Simulation summary

| compound | symmetry | system | functional | remark | mean distance to the nearest neighbour [Å] | distance between the film's outermost nuclei [Å] | shortest distance between two atoms [Å] |
|---|---|---|---|---|---|---|---|
| zirconium tantalum carbide ZrTa2C | Cmmm | (100) facet, thickness t = 7.2 Å | r2SCAN | - | 2.199 | 5.107 | 2.124 |
| potassium thallium vanadium selenide K2TlVSe4 | I-42m | (001) facet, thickness t = 15.3 Å | r2SCAN | - | 2.602 | 14.39 | 2.241 |
| Mg2SeTe | R3m | (11-20) surface, 10.9 Å film | HSE06 | - | 2.590 | 9.458 | 2.489 |
| Ba-Zn-Al compound Ba2Zn2Al | C2/m | (010) facet, thickness t = 9.9 Å | r2SCAN | - | 2.817 | 8.339 | 2.395 |
| TaNi4Al5 | P4/mmm | (110) surface, 6.0 Å film | r2SCAN | - | 2.468 | 4.228 | 2.378 |
| Nb-Mo-Al compound Nb5Mo4Al | P4/mmm | (101) facet, thickness t = 9.5 Å | r2SCAN | - | 2.668 | 8.763 | 2.530 |
| NbAuAl | P63/mmc | (11-20) surface, 6.6 Å film | r2SCAN | - | 2.685 | 4.736 | 2.578 |
| In-Au-Ni-Sn compound InAuNiSn | C2/m | (010) facet, thickness t = 6.2 Å | r2SCAN | - | 2.579 | 4.220 | 2.520 |
| Ag-Al compound AgAl8 | I4/mmm | (100) facet, thickness t = 12.8 Å | r2SCAN | - | 2.793 | 11.28 | 2.758 |
| calcium gallium germanide Ca3Ga2Ge2 | Immm | (010) facet, thickness t = 6.7 Å | r2SCAN | - | 2.729 | 5.052 | 2.438 |
| Sr-Ca-Zn compound SrCa2Zn2 | I4/mmm | (100) facet, thickness t = 7.4 Å | r2SCAN | - | 2.895 | 5.351 | 2.406 |
| Cr-Rh compound CrRh2 | P63/mmc | (10-10) facet, thickness t = 6.9 Å | PBEsol | doubtful | 2.455 | 5.813 | 2.421 |
| Bi1 Br1 Mg1 S2 | C2/m | (100) facet, thickness t = 6.3 Å | HSE06 | - | 2.519 | 4.794 | 2.438 |
| TlAt | Fm-3m | (001) surface, 14.0 Å film | HSE06 | - | 3.460 | 10.68 | 3.440 |
| wolframite-type ZnMoO4 | - | (001) facet, thickness t = 9.7 Å | HSE06 | - | 1.784 | 9.611 | 1.742 |
| Ta-W-Mo compound Ta3W2Mo | P2/m | (100) facet, thickness t = 8.4 Å | r2SCAN | - | 2.629 | 7.118 | 2.468 |